Calculated properties

We ran DFT (PBE) on the (110) surface of tetragonal SiS2 (space group I-42d) (12.0 Å thick layer) and found that its E_vac − E_CBM is 4.3 eV.
When a sheet of CuInTe2 (space group P-4m2) (5 layers) is calculated with PBE+D3(BJ), the E_vac − E_CBM is 4.2 eV.
We ran DFT (PBE) on the (11-20) surface of SnGe5 (space group P3m1) (H-capped slab of thickness 8.4 Å) and found that its E_vac − E_CBM is 3.8 eV.
We ran PBE0@PBE on the (010) surface of Al3AsSb2 (space group Imm2) (6.3 Å thick layer) and found that its E_vac − E_CBM is 4.5 eV.
When the (010) surface of Ge5STe4 (space group Cm) (8.3 Å film) is calculated with HSE06 hybrid DFT, the E_vac − E_CBM is 3.9 eV.
When the (010) surface of YScInN3 (space group Imm2) (7.1 Å thick layer) is calculated with DFT (PBE), the E_vac − E_CBM is 2.7 eV.
When the (10-10) surface of 4H-SiC (space group P63mc) (8.0 Å film, hydrogen-capped) is calculated with DFT (PBEsol), the E_vac − E_CBM is 2.4 eV.
When the (10-10) surface of wurtzite MgTe (space group P63mc) (11.9 Å thick layer) is calculated with PBE+D3, the E_vac − E_CBM is 3.3 eV.
When the (010) surface of Zn4S3Se (space group Cm) (3.9 Å film) is calculated with r2SCAN+rVV10, the E_vac − E_CBM is 3.2 eV.
We ran DFT (PBEsol) on the point defect V_N× in a sheet of AlN (32-atom host supercell) and found that its E_vac − E_CBM is 2.7 eV.
When the (100) surface of OsSbSe (space group P21/c) (11.7 Å film) is calculated with SCAN, the E_vac − E_CBM is 4.7 eV.
When the (11-20) surface of PbCdSnTe3 (space group P3m1) (4.4 Å thick layer) is calculated with DFT (PBEsol), the E_vac − E_CBM is 4.1 eV.